Calculations on KMg12O10F5 (No. 123) with DFT (r2SCAN) yield a hole self-trapping energy of 1.20 eV and a depth of the self-trapped hole's level of 2.69 eV. Calculations on Hf3TiSi4O16 (P-4m2) with DFT (r2SCAN) yield a hole self-trapping energy of 0.39 eV and a depth of the self-trapped hole's level of 1.41 eV. Calculations on H8Si12C4O23F2 (No. 1) with DFT (r2SCAN) yield a hole self-trapping energy of 0.37 eV and a depth of the self-trapped hole's level of 2.87 eV. Calculations on Ga(NH2)F2 (No. 9) with DFT (r2SCAN) yield a hole self-trapping energy of 1.66 eV and a depth of the self-trapped hole's level of 4.47 eV. With DFT (r2SCAN), we obtain for orthorhombic Sc2W3O12 a hole self-trapping energy of 0.59 eV and a depth of the self-trapped hole's level of 1.52 eV. Calculations on BaGe4O9 (No. 5) with DFT (r2SCAN) yield a hole self-trapping energy of 1.00 eV and a depth of the self-trapped hole's level of 2.47 eV. Calculations on Ba2V2O7 (No. 15) with DFT (r2SCAN) yield a hole self-trapping energy of 0.66 eV, a depth of the self-trapped hole's level of 1.56 eV and a depth of the level of a hole self-trapped on O of 1.56 eV. Calculations on BiBO3 (R-3c) with DFT (r2SCAN) (remark: no self-trapped carrier was found) yield a hole self-trapping energy of 0.00 eV.